Calculated properties

InP (space group P6₃mc, #186), under 10 GPa
functional: DFT (PBE)
remark: doubtful
static dielectric constant: 12
observed: InP (F-43m) at ambient pressure: static permittivity 12.37